First-principles data

amorphous HfO2 on monolayer WSe2, O atom (bonded to 1 H at 0.97 Å and 3 Hf at 2.10 to 2.67 Å; bonded to the added H; 2.7 Å into the amorphous HfO2 from the interface) at interstitial H (charge +1; 1.7 Å into the amorphous HfO2 from the interface) in a stack / HSE06 on HSE06+D3(BJ) geometries (remark: one small model of the interface; includes a wider rearrangement of the stack) / ground-state IAO charge of O: -0.78 e
SiO2/Si3N4 interface, added O atom (bonded to 2 Si at 1.60 to 1.62 Å with an angle of 125°; 0.7 Å into the amorphous SiO2 from the interface) at a Si dangling bond (backed by two N and one O) with added O (charge -1; 0.1 Å into the amorphous Si3N4 from the interface) in a stack / HSE06 (remark: one small model of the interface; a lower structure may be missing) / ground-state IAO charge of O: -0.92 e